Simulation summary

Q: What does r2SCAN meta-GGA give for the (10-10) surface of NaLuSe2 [R-3m] (10.4 Å film)?
A: The surface energy σ is 1.31 J m-2.

Task: estimate the PET-OMAD-S (machine-learned potential) result for the (010) surface of Pb3SSe2 [P21/m] (4.3 Å film).
Answer: surface energy σ 0.26 J m-2

Q: What does HSE06 hybrid DFT give for Ga3Pd(100) [Cmcm, no. 63] (5.1-Å-thick slab) (remark: doubtful: it includes the strain energy of another functional's geometry)?
A: The surface energy σ is 0.90 J m-2.

Q: What does PET-OMat-S (machine-learned potential) give for Sn2Sr5(001) [C2/c, no. 15] (4.2-Å-thick slab)?
A: The surface energy σ is 0.41 J m-2.

Task: estimate the r2SCAN+SOC result for BiFr2F6(10-10) [P-3m1, no. 164] (11.4-Å-thick slab) (remark: doubtful: it includes the strain energy of another functional's geometry).
Answer: surface energy σ 0.17 J m-2

Task: estimate the DFT (PBEsol) result for the (010) surface of LuH2O2Cl [P21/m] (5.2 Å film).
Answer: surface energy σ 0.61 J m-2

Q: What does r2SCAN+rVV10 give for the (100) surface of BaMnFeP2 [I-4m2] (7.6 Å film) (remark: doubtful: it includes the strain energy of another functional's geometry)?
A: The surface energy σ is 1.09 J m-2.

Q: What does DFT (PBEsol) give for the (110) surface of Au8Sb [I4/mmm] (12.6 Å film)?
A: The surface energy σ is 1.19 J m-2.

Q: What does OFR2 give for CuPd2Hf(100) [Pmmn, no. 59] (9.1-Å-thick slab) (remark: doubtful: it includes the strain energy of another functional's geometry)?
A: The surface energy σ is 1.77 J m-2.

Q: What does DFT (PBEsol) give for ordered LaNiAs0.5P0.5(11-20) [P-6m2, no. 187] (6.1-Å-thick slab)?
A: The surface energy σ is 1.43 J m-2.

Q: What does SevenNet-l3i5 (machine-learned potential) give for the (100) surface of AcHO2 [P21] (4.2 Å film) (remark: doubtful)?
A: The surface energy σ is 0.45 J m-2.

Q: What does r2SCAN meta-GGA give for CdK2Cs2P2(11-20) [R-3m, no. 166] (14.4-Å-thick slab)?
A: The surface energy σ is 0.27 J m-2.

Q: What does r2SCAN meta-GGA give for RhCrAs(10-10) [P-62m, no. 189] (22.1-Å-thick slab) (remark: not the ground state)?
A: The surface energy σ is 1.47 J m-2.

Q: What does r2SCAN meta-GGA give for Mo2TaTi(110) [P4mm, no. 99] (6.7-Å-thick slab)?
A: The surface energy σ is 2.68 J m-2.

Q: What does DFT (PBEsol) give for Co5Ta4(100) [I4/mmm, no. 139] (4.0-Å-thick slab)?
A: The surface energy σ is 3.28 J m-2.

Task: estimate the PET-MAD-S 1.6 (machine-learned potential) result for Al3Ag(100) [P4/nmm, no. 129] (8.6-Å-thick slab).
Answer: surface energy σ 1.12 J m-2